DFT results

Q: What does HSE give for the Pd-Ag compound Pd$_5$Ag (No. 12)?
A: The D(E) averaged from about 0.2 eV below to about 0.2 eV above E$_F$ is 0.926 states/eV per atom.

Task: estimate the GGA-PBEsol result for rubidium barium zinc sulfide (Rb$_2$BaZn$_2$S$_4$) (No. 2) (P-1-ordered, unlike-pair fraction 50%).
Answer: enthalpy of formation -1.2 eV per atom

Q: What does rVV10 give for AgNCO (No. 63)?
A: The mean atomic volume is 15 Å³/atom.

Q: What does r²SCAN give for IrPt5 (C2/m)?
A: The shortest center-to-vertex distance in the Pt coordination polyhedron is 2.725 Å and the distance from Pt to its farthest first-shell neighbor is 2.828 Å.